Calculated properties

| Crystal | Space group | Method | Remark | E_mix (ref. Cd2SeSO8 and Cu2SeSO8, both Amm2) [meV per atom] |
|---|---|---|---|---|
| monoclinic CdCuSeSO8 | No. 8 | DFT-PBE | doubtful: the cell and its end members may not have kept one structure | 5.581 |